Calculated properties

formula  space group  functional  remark  bulk over shear modulus  longitudinal sound speed [km/s]  transverse sound speed [km/s]  mean sound speed [km/s]  Debye temperature [K]  minimum lattice thermal conductivity [W/(m K)]
trigonal CoCu3In6  P3m1, trigonal  DFT-r2SCAN  metallic, and in good metals electrons carry most of the heat  2.44  4.05  2.09  2.34  263  0.65